Si vacancy near the interface of nitrided SiO2 on Si0.75Ge0.25(110) strained to Si, Si0.75Ge0.25 side of interface 1, d = 8.5 Å, NN = 3 Ge + 1 Si by r2SCAN meta-GGA (remark: one site in one model; the same calculation in HSE06 missed its lab check) => (0/-1) charge transition level above the VBM of Si0.75Ge0.25 0.29 eV
C on Si's site with added H near the interface of pseudomorphic Si0.75Ge0.25 on Si(001), within Si0.75Ge0.25, 3.4 Å from interface no. 1 by HSE06 hybrid DFT (remark: one site in one model; one charge is only metastable; this method missed its lab check) => (+1/0) charge transition level above the VBM of Si0.75Ge0.25 -0.04 eV
a Ge vacancy near the interface of HfO2/SiO2 on Si0.75Ge0.25(001) strained to Si, 4.5 Å into the Si0.75Ge0.25 from interface 4, the lower (001) face of Si0.75Ge0.25 against SiO2, at a site bonded to 1 Ge + 3 Si by HSE06 hybrid DFT (remark: one site in one model; a nearby site is lower; a lower state of another sort isn't counted; not converged with the cell's size; this method missed its lab check) => (-1/-2) charge transition level above the VBM of Si0.75Ge0.25 0.59 eV, trap depth below the Si0.75Ge0.25 conduction band edge, -1/-2 transition 0.32 eV, -1/-2 trap level above the valence band edge of amorphous HfO2 4.08 eV, conduction band minimum of amorphous HfO2 minus the (-1/-2) charge transition level 1.48 eV, -1/-2 trap level above the valence band edge of amorphous SiO2 4.64 eV, conduction band minimum of amorphous SiO2 minus the (-1/-2) charge transition level 2.83 eV